Simulation summary

- Sc-doped layered hexagonal GaN (8.33% of cation sites, layers held flat), Ga44Sc4N48 SQS supercell, one configuration, coherent with wurtzite (0001) at +3% biaxial strain: LDA (remark: not checked against measurements) energy relative to the wurtzite film 362.1 meV per formula unit
- layered hexagonal (held flat) Al0.75Sc0.25N with Ga on 16.7% of the cation sites, clamped to the wurtzite phase's (0001) plane at -1% biaxial strain, one quasi-random Al28Sc12Ga8N48 cell: LDA (remark: not checked against measurements) energy relative to the wurtzite film 369.6 meV per formula unit
- GaN in the layered hexagonal phase, with the layers constrained to be flat, +3% biaxial strain relative to the wurtzite phase's (0001) plane: r2SCAN+rVV10 (remark: not checked against measurements) energy relative to the wurtzite film 440.9 meV per formula unit
- Sc-doped layered hexagonal GaN (25% of cation sites, layers held flat), Ga36Sc12N48 SQS supercell, one configuration, coherent with wurtzite (0001) at -1% biaxial strain: r²SCAN (remark: not checked against measurements) energy relative to the wurtzite film 440.7 meV per formula unit
- La-doped layered hexagonal GaN (8.33% of cation sites, layers held flat), Ga44La4N48 SQS supercell, one configuration, coherent with wurtzite (0001) at +1% biaxial strain: LDA (remark: not checked against measurements) energy relative to the wurtzite film 467.5 meV per formula unit
- Sc-doped layered hexagonal AlN (8.33% of cation sites, layers held flat), Al44Sc4N48 SQS supercell, one configuration, coherent with wurtzite (0001) at +1% biaxial strain: LDA (remark: not checked against measurements) energy relative to the wurtzite film 267.4 meV per formula unit
- Lu-doped layered hexagonal AlN (8.33% of cation sites, layers held flat), Al44Lu4N48 SQS supercell, one configuration, coherent with wurtzite (0001) at +3% biaxial strain: r²SCAN (remark: not checked against measurements) energy relative to the wurtzite film 204.1 meV per formula unit
- layered hexagonal AlN co-doped with 8.33 cat% Mg and 8.33 cat% Ti, held flat, Al40Mg4Ti4N48 SQS supercell, one configuration, coherent with wurtzite (0001) at 0% biaxial strain: HSE06 on r2SCAN+rVV10 geometries (remark: not checked against measurements) energy relative to the wurtzite film 316.1 meV per formula unit
- Ga-doped layered hexagonal Al0.67Sc0.33N (8.33% of cation sites, layers held flat), Al28Sc16Ga4N48 SQS supercell, one configuration, coherent with wurtzite (0001) at 0% biaxial strain: r²SCAN (remark: not checked against measurements) energy relative to the wurtzite film 256.0 meV per formula unit
- Mg-doped layered hexagonal ZnO (50% of cation sites, layers held flat), Zn24Mg24O48 SQS supercell, one configuration, coherent with wurtzite (0001) at -1% biaxial strain: HSE06 on r2SCAN+rVV10 geometries (remark: not checked against measurements) energy relative to the wurtzite film 267.7 meV per formula unit
- Gd-doped layered hexagonal AlN (8.33% of cation sites, layers held flat), Al44Gd4N48 SQS supercell, one configuration, coherent with wurtzite (0001) at -3% biaxial strain: GGA-PBEsol (remark: not checked against measurements) energy relative to the wurtzite film 617.5 meV per formula unit
- La-doped layered hexagonal Al0.75Sc0.25N (16.7% of cation sites, layers held flat), Al28Sc12La8N48 SQS supercell, one configuration, coherent with wurtzite (0001) at +1% biaxial strain: LDA (remark: not checked against measurements) energy relative to the wurtzite film 228.0 meV per formula unit